interstitial H in amorphous In-Hf-Zn oxide (In:Hf:Zn = 3:1:2), charge +1, as a hydroxyl whose O is bonded to Zn at 2.16 Å, In at 2.26 Å, In at 2.27 Å, with the next O 2.04 Å from H
functional: r2SCAN
remark: a learned potential made the glass; this method's wavenumbers just missed their lab check
ω(O-H), harmonic stretch: 3546 cm-1
O–H bond distance: 0.976 angstrom
Bader charge on H: 0.59 e